Computed values

| Formula | Space group | System | Method | Atomic volume [Å³ per atom] |
|---|---|---|---|---|
| orthorhombic RbAgGaF$_{5}$ | Pmmm | - | PET-MAD-S 1.6 (machine-learned potential) | 16.5 |
| tetragonal Nb$_{5}$Co | P4/mmm | - | PBEsol | 16.3 |
| tetragonal Mg$_{3}$Zr | P4/mmm | - | SCAN+rVV10 | 22.0 |
| triclinic Li$_{2}$TaNb$_{5}$O$_{16}$ | P1 | - | PBEsol | 11.4 |
| rhombohedral CsNaLiSb | R3m | - | PET-OMAD-S+D3(BJ) (machine-learned potential) | 33.7 |
| CaAlF6 | Fm-3m | +0.75% uniaxial strain along [111] | vdW-DF3-opt1 | 16.4 |
| K5AuI2Br2 | Cm | - | PET-OMAD-S (machine-learned potential) | 38.5 |
| trigonal Ga$_{2}$AlAs$_{3}$ | P3m1 | +1.2% (0001) biaxial strain | PET-OMat-S (machine-learned potential) | 24.2 |
| tetragonal TiNbWAl | P4mm | - | r2SCAN | 16.5 |
| tetragonal Ti$_{3}$Fe$_{2}$Zn | P4/mmm | 7.5 GPa | HSEsol | 12.6 |
| scheelite-type BaWO4 | I41/a | at 6 GPa | PBEsol | 15.2 |
| monoclinic Ag$_{2}$SCl$_{6}$ | C2/m | - | HSE06 | 24.6 |